Simulation summary

4H-SiC in P63mc, Mg on Si's site next to O on C's site, 4H polytype, charge 0, on the Si site with 4 C at 1.88 to 1.89 Å and the C site with 4 Si at 1.88 to 1.90 Å, atom: Mg with 3 C at 2.06 to 2.07 Å and 1 O at 2.12 Å, part of the defect
functional: HSE06 ΔSCF on r2SCAN geometries
remark: such values missed their lab check, which had only other elements; the frozen core may make Mg's shifts 10 to 20% too large
core-level Mg 2p binding-energy shift (relative to Mg on Si's site at charge -2): 1.76 eV

MgO in Fm-3m, titanium–hydrogen defect pair (Ti_{Mg}–H_{i}), charge +1, atom: Mg with 1 H at 1.92 Å and 6 O at 2.05 to 2.26 Å, 1.9 Å from the defect
functional: HSE06 ΔSCF on r2SCAN geometries
remark: such values missed their lab check, which had only other elements; the frozen core may make Mg's shifts 10 to 20% too large
core-level Mg 2p binding-energy shift (relative to the perfect crystal): 0.74 eV

zinc-blende InP, magnesium–phosphorus defect pair (Mg_{In}–P_{In}), charge -1, atom: Mg with 4 P at 2.49 to 2.59 Å, part of the defect
functional: PBEsol ΔSCF on r2SCAN geometries
remark: such values missed their lab check, which had only other elements; one k-point can split like atoms by about 0.3 eV; the frozen core may make Mg's shifts 10 to 20% too large
core-level Mg 2p binding-energy shift (relative to Mg on In's site at charge -1): 0.25 eV

beta-Ga2O3, fluorine–magnesium defect pair (F_{O}–Mg_{Ga}), charge 0, on the O site with 3 Ga at 1.84 to 1.94 Å and the Ga site with 6 O at 1.94 to 2.07 Å, atom: Mg with 5 O at 1.97 to 2.11 Å and 1 F at 2.11 Å, part of the defect
functional: HSE06 ΔSCF on r2SCAN geometries
remark: such values missed their lab check, which had only other elements; the frozen core may make Mg's shifts 10 to 20% too large
core-level Mg 2p binding-energy shift (relative to Mg on Ga's site at charge -1): 0.81 eV